Computed values

DFT-PBEsol gives gallium substituting for carbon in 4H-SiC [P6_3mc] (4H polytype, C(h) site, neutral charge state, 1 unpaired electron) (remark: rough, as its electronic state depends on the k-points; sensitive to a small gap between the defect's levels) an on-site IFC of Ga (softest axis) of 16.2 eV/Å², an on-site force constant of Ga along the intermediate principal axis of 20.8 eV/Å² and an on-site IFC of Ga (stiffest axis) of 22.6 eV/Å².